DFT results

| Compound | Case | Functional | Remark | s-projected atomic spin population (PAW sphere) [electrons] | p-projected spin density integrated over the atomic PAW sphere [electrons] |
|---|---|---|---|---|---|
| underdense amorphous InGaZnO4 of density 5.53 g/cm³ | O atom (neighbours Zn at 1.98 Å (which has 4 O), Zn at 2.04 Å (3 O), In at 2.13 Å (4 O), In at 2.28 Å (5 O); 3.39 Å from the defect) at an O vacancy (charge +1; the missing O was bonded to 1 Ga and 2 Zn; nearest metals Ga at 1.6 Å, Zn at 1.9 Å, Ga at 3.0 Å, Zn at 3.2 Å and Ga at 3.7 Å) | HSE06 on r²SCAN geometries | a learned potential made the glass; this form is never the stable one in HSE06 | 0.006 | 0.048 |